{"compound": "oxygen interstitial in the asymmetric 61.9° (1 -5 5)/(-7 -1 1) coincidence boundary (Σ17) of bcc molybdenum", "system": "site at rank 7 of 60 in descending stability according to a machine-learned interatomic potential, solute atoms per area 0.71 nm⁻²", "method": "RPBE", "remark": "not checked against measurements; the solute changed the boundary's structure", "energy of segregation from the most favorable bulk Mo site (negative for exothermic segregation) [eV]": -2.13}